crystal; symmetry; method; enthalpy of formation [eV per atom]
ordered Mg0.4Cd0.6Se0.6Te0.4; No. 160; rev-vdW-DF2; -0.73